First-principles data

| Formula | System | Theory | Remark | Result |
|---|---|---|---|---|
| gaseous InMe(NH3) | name: ammine(methyl)indium | PBE0-D3(BJ)//ωB97X-D3(BJ) | not checked against measurements; the ion is at best metastable; a dipole-bound anion wouldn't show in this basis | adiabatic electron affinity (the anion is in loosely held pieces) 0.03 eV |
| Pca2_1 ZrO2:(La,Gd) with 3.12% La and 3.12% Gd on the cation sublattice and 1.56% charge-compensating V_O on the O sublattice | unstressed, disorder represented by a single Zr30LaGdO63 quasirandom cell | DFT (LDA) | not checked against measurements | mean optical permittivity 5.45 |
| F-adsorbed RuSi(110) (CsCl-type, mixed Ru/Si termination) | surface cell area 0.97 nm² | RPBE//rev-vdW-DF2 | not checked against measurements | mean formation energy per adsorbate (1.0 per nm², against F2(g)) -3.33 eV; mean formation energy per adsorbate (4.1 per nm², against F2(g)) -3.23 eV; mean formation energy per adsorbate (6.2 per nm², against F2(g)) -3.18 eV; mean formation energy per adsorbate (8.2 per nm², against F2(g)) -3.12 eV |
| isolated neutral Cu–Cs atom pair | lowest-energy electronic solution found, vs. two non-interacting atoms | scalar-relativistic ωB97M-V | not checked against measurements | interaction energy (0.8 Å apart) 444.4 eV; interaction energy (0.9 Å apart) 267.5 eV; interaction energy (1 Å apart) 163.6 eV; interaction energy (1.1 Å apart) 102.5 eV; interaction energy (1.2 Å apart) 65.70 eV; interaction energy (1.3 Å apart) 42.69 eV |